Calculated properties

| compound | space group | method | formation energy from the elements [eV per atom] |
|---|---|---|---|
| Pd2AuIn2 | P3m1 | GGA-PBEsol | -0.41 |
| Ag4Cu2Ga | I4/mmm | GGA-PBEsol | 0.11 |
| TaTiSb | P4/nmm | HSE | -0.19 |
| KNaAu2Te2 | P-3m1 | GGA-PBEsol | -0.56 |